Formula; Symmetry; System; Theory; Result
(100) Cu2Ti surface; Cmcm; t_film = 3.9 Å; HSE06; work function 4.70 eV
La2PdCu; Amm2; (010) surface, 3.9 Å film; PET-OMat-S (machine-learned potential); surface energy 0.80 J/m2
AgNCO; P21/m; selenium atom occupying a carbon lattice site, on 1 of 8 sublattice sites; r2SCAN+rVV10; substitution energy 2.63 eV
CuAg8; -; (100)-oriented film, ≈9-Å-thick layer, film plane {731} in the underlying cubic frame, outermost Ag exchanged for Pd; r2SCAN; density of states within about 0.2 eV of the Fermi level 0.310 states/eV per atom